Au(111) [Fm-3m]/Os(10-11) [P63/mmc] interface by r2SCAN+rVV10 → work of separation 3.70 J/m², shortest distance across 2.69 Å, contact potential -0.230 eV
GaS on WSe2 by r2SCAN+rVV10 → binding energy 14.9 meV/Å², spacing 3.52 Å, interface dipole -0.0198 eV
P-6m2 InSe(0001) on I4/mmm Ca4Bi2O(001) by r2SCAN+rVV10 with HSE06 band edges → valence offset (film less substrate) -1.72 eV, conduction offset (film less substrate) -1.54 eV
Sn(110) [I41/amd]/Ti3InN(100) [Pm-3m] interface, coincidence cell 3 by r2SCAN+rVV10 → work of separation 2.30 J/m², shortest distance across 2.73 Å, contact potential 0.934 eV
NbSe2/monolayer SnS2 contact by r2SCAN+rVV10 → unrelaxed work of separation 0.237 J/m², spacing 3.39 Å, work function of the contact 5.79 eV, change of vacuum level on adding the sheet -0.0906 eV
β-Al0.75Ga1.25O3/β-Al0.75In0.5Ga0.75O3 interface, strained to β-Ga2O3 (−201) by a dielectric-dependent hybrid + spin-orbit coupling (remark: this method failed a lab check: barrier for holes) → hole barrier from the first layer into the second -0.403 eV
SiO2(10-10) [P3221]/NaN3(01-12) [R-3m] interface by r2SCAN+rVV10 → shortest distance across 1.75 Å
BL TaReTe4 by r2SCAN+rVV10 → normal stiffness 44.5 GPa/nm, shear stiffness 17.5 GPa/nm, gap between the layers' outermost nuclei 2.91 Å
Co(0001) [P63/mmc]/PdHg(110) [P4/mmm] interface by r2SCAN+rVV10 → work of separation 2.80 J/m², shortest distance across 2.56 Å, contact potential 0.458 eV
SrS2(100) [I4/mcm]/SrSe(100) [Fm-3m] interface, coincidence cell 2 by r2SCAN+rVV10 → work of separation 0.574 J/m², shortest distance across 3.00 Å, interface dipole 0.887 eV
Y6WO12(10-11) [R-3]/Al2O3(0001) [R-3c] heterojunction by r2SCAN+rVV10 with HSE06 band edges → valence offset (film less substrate) 1.57 eV, conduction offset (film less substrate) -2.20 eV
HfZrC in Imma by DFT (r2SCAN) → formation energy -0.75 eV/atom